Calculated properties

cubic ZnCd₃Se₄ [P4̄3m] / r2SCAN+rVV10 / shear modulus: 17 GPa / Young's modulus: 47 GPa